DFT results

formula & space group & measured & theory & remark & energy of formation [eV/atom] \\
\hline
MoGeSi & C2/m & - & OFR2 & doubtful: it includes the strain energy of another functional's geometry & -0.3 \\
cubic ordered Mg$_{0.25}$Zn$_{0.75}$S & P-43m, No. 215 & - & WC & - & -0.9 \\
hexagonal ZrSSe & P6$_{3}$mc, No. 186 & - & MS-PBEl & doubtful: it includes the strain energy of another functional's geometry & -1.5 \\
trigonal Hg$_{2}$CdTe$_{3}$ & P3m1, No. 156 & - & r²SCAN+D3(BJ) & doubtful: it includes the strain energy of another functional's geometry & -0.3 \\
In5AlN6 & Pmm2 & - & r2SCAN meta-GGA & - & -0.3 \\
tetragonal ScSrAs & P4/nmm, No. 129 & - & vdW-DF3-opt2 & - & -1.0 \\
Sc2PdAl3 & R-3m & - & MACE-MPA-0 (machine-learned potential) & - & -0.7 \\
trigonal CdSn$_{2}$S$_{2}$Se & P3m1, No. 156 & - & N12 & - & -0.4 \\
trigonal GaTaHfC & P-3m1, No. 164 & - & AM05 & - & -0.7 \\
cubic AlCoPtZr & F-43m, No. 216 & - & vdW-DF2 & not the ground state & -0.7 \\
orthorhombic InHg$_{2}$KSe$_{4}$ & I222, No. 23 & - & r2SCAN meta-GGA & - & -0.7 \\
cubic CuRh$_{2}$Si & Fm-3m, No. 225 & - & r2SCAN meta-GGA & - & -0.6 \\
V10AgAu & C2/m & - & HSE06 hybrid DFT & - & 0.1 \\
rhombohedral ordered Mg$_{0.5}$Hg$_{0.5}$S & R-3m, No. 166 & - & PET-OMAD-S (machine-learned potential) & - & -0.8 \\
Ta2Si & I4/mcm & formation enthalpy -127 kJ/mol (298 K) & HSE06 hybrid DFT & - & -0.7 \\
tetragonal CaNaP & P4/nmm, No. 129 & - & DFT-LDA & - & -0.7 \\
rhombohedral ZrSi$_{2}$N$_{4}$ & R3m, No. 160 & - & DFT (PBEsol) & - & -1.1 \\
orthorhombic W$_{6}$TaTi & Amm2, No. 38 & - & r²SCAN+SOC & - & -0.1 \\
cubic RuCa$_{2}$H$_{6}$ & Fm-3m, No. 225 & - & PET-MAD-S 1.6+D3(BJ) (machine-learned potential) & - & -0.7 \\
rhombohedral ordered Ga$_{0.2}$Al$_{0.8}$As$_{0.2}$Sb$_{0.8}$ & R3m, No. 160 & - & PET-MAD-S 1.6 (machine-learned potential) & - & -0.3 \\
hexagonal NbYN$_{2}$ & P6$_{3}$/mmc, No. 194 & - & optB86b-vdW & - & -1.7 \\
monoclinic Zn$_{2}$CdRbKSe$_{4}$ & Cm, No. 8 & - & optB88-vdW & doubtful: it includes the strain energy of another functional's geometry & -0.9 \\
rhombohedral BeCs$_{4}$As$_{2}$ & R-3m, No. 166 & - & SevenNet-l3i5 (machine-learned potential) & - & -0.4 \\
Sc3ZrN4 & Cmmm & - & HSE06 hybrid DFT & - & -2.1 \\